Within r2SCAN+rVV10, cubic LaAlO$_{3}$(110) deposited on cubic CdS(110) is found to have an ideal work of separation (W$_{sep}$) of 0.59 J m⁻², a shortest distance across the interface of 2.21 Å and an interface dipole potential of -0.14 eV. cubic CoSi(100) deposited on cubic GeTe(100) was studied in r2SCAN+rVV10 (remark: this method failed a lab check: work of separation), where its ideal work of separation (W$_{sep}$) equals 1.71 J m⁻². Within r2SCAN+rVV10, hexagonal Ti$_{2}$InN(0001) deposited on cubic SiGe(110) (remark: this method failed a lab check: work of separation) is found to have an ideal work of separation (W$_{sep}$) of 3.95 J m⁻². orthorhombic BiVO$_{4}$(010) deposited on monoclinic TaON(100) was studied in r2SCAN+rVV10, where its ideal work of separation (W$_{sep}$) equals 1.73 J m⁻², its shortest distance across the interface equals 2.16 Å and its interface dipole potential equals -0.54 eV. Within r2SCAN+rVV10, the interface between Ca(111) and Re-terminated ReB$_{2}$(0001) is found to have a separation work of 2.32 J m⁻², a work of adhesion (capped at twice the metal surface energy) of 1.12 J m⁻², a Young's contact angle of 0 deg and an interface spacing of 2.69 Å. Pm-3m LaMg(110) on P-4m2 HgCdTe2(100) [zincblende (110)] was studied in r2SCAN+rVV10 (remark: this method failed a lab check: work of separation), where its ideal work of separation (W$_{sep}$) equals 1.79 J m⁻². rhombohedral Bi$_{2}$Se$_{3}$(0001) deposited on tetragonal Cu$_{2}$CdSiTe$_{4}$(110) was studied in r2SCAN+rVV10, where its ideal work of separation (W$_{sep}$) equals 0.27 J m⁻², its shortest distance across the interface equals 2.39 Å and its interface dipole potential equals -0.21 eV. Within r2SCAN+rVV10, cubic BaF$_{2}$(111) deposited on cubic PrN(100) is found to have an ideal work of separation (W$_{sep}$) of 0.66 J m⁻², a shortest distance across the interface of 2.53 Å and an interface dipole potential of -0.52 eV. Within r2SCAN+rVV10, rhombohedral Sr$_{2}$NI(10$\bar{1}$4) deposited on hexagonal SrAs(10$\bar{1}$0) is found to have an ideal work of separation (W$_{sep}$) of 0.66 J m⁻², a shortest distance across the interface of 2.80 Å and an interface dipole potential of -0.25 eV. Pnma LaRhO3(110) on P63/mmc MoS2(0001) was studied in r2SCAN+rVV10, where its ideal work of separation (W$_{sep}$) equals 0.90 J m⁻², its shortest distance across the interface equals 2.32 Å and its interface dipole potential equals -1.03 eV. Within r2SCAN+rVV10, Ag₂BaSnSe₄(001) [I222] on a La₂SiO₅(100) [P2₁/c] substrate is found to have an ideal work of separation (W$_{sep}$) of 0.62 J m⁻², a shortest distance across the interface of 2.53 Å and an interface dipole potential of 1.23 eV. cubic ErSb(100) deposited on orthorhombic RbO(001) was studied in r2SCAN+rVV10 (remark: this method failed a lab check: work of separation), where its ideal work of separation (W$_{sep}$) equals 0.35 J m⁻². Within r2SCAN+rVV10, Pm-3m LaSn3(111) on Pnma PtSi(011) is found to have an ideal work of separation (W$_{sep}$) of 1.79 J m⁻², a shortest distance across the interface of 2.60 Å and a ΔΦ (film relative to the substrate) of -1.30 eV. Within r2SCAN+rVV10, orthorhombic Ca$_{2}$Sn(100) deposited on orthorhombic Si$_{2}$N$_{2}$O(110) is found to have an ideal work of separation (W$_{sep}$) of 2.32 J m⁻², a shortest distance across the interface of 2.42 Å and an interface dipole potential of -1.08 eV. P42/mnm CoGa3(001) on Pnnm In4Te3(010) was studied in r2SCAN+rVV10 (remark: this method failed a lab check: work of separation), where its ideal work of separation (W$_{sep}$) equals 1.23 J m⁻². Within r2SCAN+rVV10, P63/mmc NiAs(10-10) on R-3m Cs2O(0001) (remark: this method failed a lab check: work of separation) is found to have an ideal work of separation (W$_{sep}$) of 0.62 J m⁻². Within r2SCAN+rVV10, tetragonal MgF$_{2}$(101) deposited on tetragonal FeF$_{2}$(101) is found to have an ideal work of separation (W$_{sep}$) of 1.69 J m⁻², a shortest distance across the interface of 1.98 Å and an interface dipole potential of -0.11 eV. Within r2SCAN+rVV10, the interface between Ca(111) and Li$_{3}$PO$_{4}$(110) (remark: this method failed its lab check) is found to have a separation work of 0.36 J m⁻², a work of adhesion (capped at twice the metal surface energy) of 0.36 J m⁻² and a Young's contact angle of 111 deg. cubic TiIr$_{3}$(100) deposited on orthorhombic Ba$_{2}$PdF$_{6}$(100) was studied in r2SCAN+rVV10 (remark: this method failed a lab check: work of separation), where its ideal work of separation (W$_{sep}$) equals 1.48 J m⁻². Within r2SCAN+rVV10, SiC(110) [F$\bar{4}$3m] deposited on orthorhombic Si$_{2}$N$_{2}$O(110) is found to have an ideal work of separation (W$_{sep}$) of 2.32 J m⁻², a shortest distance across the interface of 1.48 Å and an interface dipole potential of 0.11 eV. P213 CoSi(110) on F-43m TiPtSn(110) was studied in r2SCAN+rVV10 (remark: this method failed a lab check: work of separation), where its ideal work of separation (W$_{sep}$) equals 3.54 J m⁻². cubic ZnGa$_{2}$O$_{4}$(110) deposited on cubic Ag$_{3}$PO$_{4}$(110) was studied in r2SCAN+rVV10, where its ideal work of separation (W$_{sep}$) equals 1.05 J m⁻², its shortest distance across the interface equals 1.85 Å and its interface dipole potential equals -0.25 eV. monoclinic Nb$_{2}$O$_{5}$(111) deposited on tetragonal TeO$_{2}$(110) was studied in r2SCAN+rVV10, where its ideal work of separation (W$_{sep}$) equals 0.78 J m⁻², its shortest distance across the interface equals 1.97 Å and its interface dipole potential equals 0.83 eV. Within r2SCAN+rVV10, the interface between Pb(111) and Sr$_{2}$TiO$_{4}$(001) (remark: this method failed a lab check: a work of adhesion's change between two substrates) is found to have a separation work of 0.55 J m⁻², a work of adhesion (capped at twice the metal surface energy) of 0.55 J m⁻² and a Young's contact angle of 79 deg. Within r2SCAN+rVV10, rhombohedral In$_{5}$Cl$_{9}$(01$\bar{1}$2) deposited on trigonal Sm$_{2}$O$_{2}$S(01$\bar{1}$1) is found to have an ideal work of separation (W$_{sep}$) of 0.49 J m⁻², a shortest distance across the interface of 2.10 Å and an interface dipole potential of 0.73 eV. cubic NiAl(110) deposited on tetragonal Ni$_{3}$P(110) was studied in r2SCAN+rVV10, where its ideal work of separation (W$_{sep}$) equals 2.94 J m⁻², its shortest distance across the interface equals 2.30 Å and its ΔΦ (film relative to the substrate) equals 0.03 eV. Within r2SCAN+rVV10, the interface between Au(111) and ZnTiO$_{3}$(10$\bar{1}$4) (remark: this method failed a lab check: a work of adhesion's change between two substrates) is found to have a separation work of 0.72 J m⁻², a work of adhesion (capped at twice the metal surface energy) of 0.72 J m⁻² and a Young's contact angle of 115 deg. cubic LaZn(110) deposited on half-Heusler HoAuSn(110) was studied in r2SCAN+rVV10 (remark: this method failed a lab check: work of separation), where its ideal work of separation (W$_{sep}$) equals 2.18 J m⁻². Within r2SCAN+rVV10, cubic RuAl(110) deposited on orthorhombic SrN$_{6}$(011) (remark: this method failed a lab check: work of separation) is found to have an ideal work of separation (W$_{sep}$) of 1.49 J m⁻². the interface between Rh(111) and KBr(001) was studied in r2SCAN+rVV10 (remark: this method failed a lab check: a work of adhesion's change between two substrates), where its separation work equals 0.59 J m⁻², its work of adhesion (capped at twice the metal surface energy) equals 0.59 J m⁻² and its Young's contact angle equals 141 deg. Within r2SCAN+rVV10, F-43m ZnS(110) on Fd-3m Si(110) is found to have an ideal work of adhesion of 2.09 J m⁻², a minimum film–substrate interatomic distance of 2.25 Å and an interface dipole energy of -0.34 eV. hexagonal Ti$_{2}$GaC(0001) deposited on trigonal Mg$_{4}$Ta$_{2}$O$_{9}$(0001) was studied in r2SCAN+rVV10 (remark: this method failed a lab check: work of separation), where its ideal work of separation (W$_{sep}$) equals 2.56 J m⁻².